{"formula": "LaTiAsO", "sg": "P4/nmm", "xc": "DFT (r2SCAN)", "permittivity at 633 nm (ε1)": 5.8, "permittivity at 633 nm (ε2)": 3.0}
{"formula": "SrPdPuS₃", "sg": "P2₁/m", "xc": "DFT (r2SCAN)", "net moment [μB/atom]": 0.75}